Simulation summary

Calculations on a Ga atom (bonded to 5 O; 3.88 Å from the defect) at an O vacancy holding two H (charge +2; as one H on metal and a hydroxyl; the missing O was bonded to 1 In, 1 Ga and 2 Zn; nearest metals In at 1.8 Å, Zn at 2.0 Å, Zn at 2.2 Å, Ga at 2.4 Å and Zn at 3.6 Å) in In-Ga-Zn oxide (amorphous, 2:1:1 metal atomic ratio) with HSE06 on r2SCAN geometries (remark: such values missed their lab check; a learned potential made the glass) yield a ⁷¹Ga quadrupole coupling constant (C_Q) of 15.3 MHz.
With PBE0-D3(BJ)/SMD//B3LYP-D4, we obtain for the aqueous reaction in which ethaneperoxoic acid oxidizes Si(OH)3-H at its Si–H bond (1 M etchant, +3 explicit H2O, multi-step oxidation) (remark: this method missed its lab check; the change with temperature is unreliable) a log10 of the per-bond transition state theory rate in s⁻¹ at 80 °C in 1 M etchant of -0.8.
Calculations on wurtzite MgTe, 180° domain wall, (31-40) wall plane (IDB* inversion domain boundary, kinks every 3½ unit cells, wall step by motion of these kinks, biaxial strain of -3% normal to the c axis) with r2SCAN+rVV10 (remark: not checked against measurements) yield a DW energy of 105.1 mJ/m², a Peierls barrier of the domain wall per unit area of 51.9 mJ/m², a depinning field for rigid motion of the whole domain wall at 0 K of 19 MV/cm and a polarization change across the domain wall of 96.2 μC/cm2.
Calculations on the reaction C2F3O2* + H2 → CF3COOH + H* at a full inhibitor layer of CF3COOH (bound by CF3COOH + OH* → C2O2F3* + H2O; 3.6 per nm²) on amorphous Al2O3 with 7.2 OH/nm² (lateral cell area 1.11 nm², under 10 Pa of gas) with transition-state theory on r2SCAN+rVV10 (remark: this method missed its lab check on layers' densities and losses; one patch of a glass that a learned potential made; the loss may only thin the layer; the slab has a lower form) yield a log10(r_net / s⁻¹) per site at 150 °C, competing reactions neglected of -19.7, a log10(r_net / s⁻¹) per site at 250 °C, competing reactions neglected of -15.4, a log10(r_net / s⁻¹) per site at 350 °C, competing reactions neglected of -12.5 and a log10(r_net / s⁻¹) per site at 450 °C, competing reactions neglected of -10.4.
Calculations on the reaction Ru(EtCp)2* + O* → Ru(EtCp)* + cyclo[C(CH2CH3)(O)CHCHCHCH]* on Ru(0001) with r2SCAN+rVV10//rev-vdW-DF2 (remark: this method puts whole depositions too far uphill) yield a ΔrE for separately adsorbed species of -0.78 eV.
Calculations on an Ir-on-Si substitution in quartz (SiO2) (P3_221) (charge 0, spin 3/2, about C1 symmetry, nucleus: Si with 4 O at 1.61 to 1.62 Å, 3.19 Å from the atom with the most spin) with r2SCAN on HSE06 geometries (remark: the isotropic part lacks core polarization) yield a ²⁹Si isotropic hf coupling (Axx + Ayy + Azz)/3 of -3.53 MHz and an A_dip(²⁹Si) (A∥ = A_iso + 2A_dip) of -0.76 MHz.
With B3LYP-D4/C-PCM, we obtain for the first intermediate of Si-N bond cleavage by HF2⁻ in the silicon nitride cluster model SiF3-NH2 in aqueous solution (3 further explicit waters, etchant at 1 mol/L, associative path; at this point: adduct) a Si–N(leaving group) distance of 1.724 Å.
With LDA, we obtain for Ga-doped wurtzite Al0.75Sc0.25N with Ga on 16.7% of cation sites ((0001) film, +3% biaxial strain, one Al28Sc12Ga8N48 SQS) (remark: not checked against measurements) a longitudinal sound velocity v33^D of 8.15 km s⁻¹.